Computed values

PET-MAD-S 1.6 (machine-learned potential) predicts that ordered In₀.₂₅Ga₀.₅Al₀.₂₅As (R3m) (-3% axial strain in the [0001] direction) has an energy relative to the unstrained structure of 8.087 meV/atom and a uniaxial tensile stress (negative in compression) of -3.581 GPa.

GGA-PBEsol predicts that a freestanding sheet of SnMg₂Br₆ (under an in-plane biaxial strain of +1.6%) has an energy relative to the unstrained structure of 2.209 meV/atom and an average in-plane stress σ2D (+ tensile, − compressive) of 0.540 N/m.

GGA-PBE predicts that hcp aluminum (shear strain of +3% between the [11̄00] and [112̄0] directions) has an energy relative to the unstrained structure of 0.869 meV/atom and a shear stress of 0.907 GPa.

GGA-PBE gives In4AlGaSb6 (P3m1) (-1.6% biaxial strain in the (0001) plane) (remark: doubtful) an energy relative to the unstrained structure of 4.937 meV/atom.

MACE-MPA-0 (machine-learned potential) predicts that ordered Hf₀.₂₅Ti₀.₇₅O₂ (P2) (+2% axial strain along [001] at fixed cross-section) has an energy relative to the unstrained structure of 4.458 meV/atom and a uniaxial tensile stress (negative in compression) of 6.422 GPa.

GGA-PBE predicts that chalcopyrite MgSiN2 (I-42d) (-1.5% uniaxial strain along [110]) has an energy relative to the unstrained structure of 1.560 meV/atom and a uniaxial tensile stress (negative in compression) of -3.052 GPa.

SevenNet-l3i5 (machine-learned potential) gives InScO₃ (R32) (+1% axial strain in the [11̄00] direction) an energy relative to the unstrained structure of 0.684 meV/atom and a uniaxial tensile stress (negative in compression) of 1.738 GPa.

PET-OMat-S (machine-learned potential) gives ordered Zr₀.₇₅Hf₀.₂₅O₂ (P4̄m2) (+2% (001) biaxial strain, out-of-plane dimension fixed) an energy relative to the unstrained structure of 15.43 meV/atom and a ⟨σ∥⟩ (tension positive) of 10.24 GPa.

MACE-MPA-0 (machine-learned potential) predicts that hafnium germanate (Cmmm) (-1.6% isotropic strain within the (010) plane) has an energy relative to the unstrained structure of 10.75 meV/atom and a ⟨σ∥⟩ (tension positive) of -9.964 GPa.

MACE-MPA-0 (machine-learned potential) predicts that paramelaconite (Cu₄O₃) (+2.4% isotropic strain within the (001) plane) has an energy relative to the unstrained structure of 4.815 meV/atom and a ⟨σ∥⟩ (tension positive) of 2.568 GPa.

GGA-PBE gives spinel silicon nitride (shear strain of +5.4% between the [001] and [110] directions) an energy relative to the unstrained structure of 25.06 meV/atom and a shear stress of 17.59 GPa.

GFN1-xTB (tight binding) predicts that ordered Sn₀.₂₅Si₀.₂₅Ge₀.₅ (R3m) (+2% (101̄0) biaxial strain, out-of-plane dimension fixed) has an energy relative to the unstrained structure of 9.285 meV/atom and a ⟨σ∥⟩ (tension positive) of 2.760 GPa.

GGA-PBE gives ordered In₀.₅Al₀.₅As (P3m1) (+3.6% axial strain in the [0001] direction) (remark: doubtful: it includes the strain energy of another functional's geometry) an energy relative to the unstrained structure of 3.503 meV/atom.

PET-MAD-S 1.6 (machine-learned potential) gives a freestanding sheet of ordered MoS₀.₅Se₁.₅ (under an in-plane biaxial strain of -1.6%) an energy relative to the unstrained structure of 6.763 meV/atom and an average in-plane stress σ2D (+ tensile, − compressive) of -2.259 N/m.

SevenNet-l3i5+D3(BJ) (machine-learned potential) gives sinoite (disilicon dinitride oxide) (+3% isotropic strain within the (001) plane) an energy relative to the unstrained structure of 21.69 meV/atom and a ⟨σ∥⟩ (tension positive) of 9.824 GPa.

GGA-PBEsol gives GeSi₂N₄ (Pm) (shear strain of +3.38% between the [001] and [010] directions) an energy relative to the unstrained structure of 3.327 meV/atom and a shear stress of 2.839 GPa.